Cr2Se2Te, sheet, two layers, turned 180°, Te over Se | LDA (remark: doubtful) | work function 5.37 eV
TaS2, sheet | LDA | work function 6.17 eV
GeSb2Te4, free-standing 2D crystal, two layers, parallel, Te over Te | GGA-PBE (remark: doubtful) | work function 3.90 eV
PbGeSe2Te, free-standing 2D crystal | r²SCAN+SOC (remark: doubtful) | work function 5.94 eV
GeBiSbTe4, free-standing 2D crystal, two layers, parallel, Te over Ge | LDA (remark: doubtful) | work function 5.41 eV
ZrSeTe, free-standing 2D crystal, two layers, turned 180°, Se over Te | LDA | work function 5.20 eV
IrO2, sheet, two layers, turned 180°, O over a deeper O | LDA (remark: doubtful) | work function 6.51 eV
GeBiSbSe4, free-standing 2D crystal, two layers, turned 180°, Se over a deeper Se | LDA (remark: doubtful) | work function 4.89 eV
TiSe2, free-standing 2D crystal, two layers, parallel, Se over a deeper Se | LDA (remark: doubtful) | work function 5.62 eV
B2CTe, free-standing 2D crystal, two layers, turned 180°, B over Te | r²SCAN (remark: doubtful) | work function 2.95 eV
In2Te3, sheet, two layers, parallel, Te over Te | r²SCAN+D3(BJ) | work function 5.57 eV
NbS2, free-standing 2D crystal, two layers, turned 180°, S over S | r²SCAN | work function 6.22 eV
CrSe2, free-standing 2D crystal | LDA | work function 5.73 eV
HgGeSe2, free-standing 2D crystal, two layers, turned 180°, Se over a hollow | r²SCAN (remark: doubtful) | work function 5.90 eV
C, free-standing 2D crystal, two layers, parallel, C over a hollow | HSE06 (remark: doubtful) | work function 4.35 eV
Ge2P2Te, free-standing 2D crystal, two layers, parallel, P over Ge | PBE+D3 | work function 4.95 eV
GeSb2Se4, free-standing 2D crystal, two layers, parallel, Se over a deeper Se | MS2 (remark: doubtful) | work function 4.51 eV
HfSTe, free-standing 2D crystal, two layers, turned 180°, Te over S | GGA-PBE (remark: doubtful) | work function 4.91 eV
GeSb2STe3, free-standing 2D crystal, two layers, parallel, Te over Te | HSEsol (remark: doubtful: the step to a band edge, which was taken from another method's bands, may not hold here) | work function 4.34 eV
HfTe2, free-standing 2D crystal, two layers, parallel, Te over Hf | PBE+D3(BJ) | work function 4.73 eV
TaSe2, free-standing 2D crystal, two layers, turned 180°, Se over Se | LDA | work function 5.67 eV
SiTe2, sheet, two layers, turned 180°, Te over Te | PBE+D3(BJ) | work function 4.74 eV
CoTe2, sheet, two layers, parallel, Te over Te | rev-vdW-DF2 | work function 5.06 eV
TiSSe, free-standing 2D crystal, two layers, turned 180°, Se over Se | PBE+D3(BJ) (remark: doubtful) | work function 5.48 eV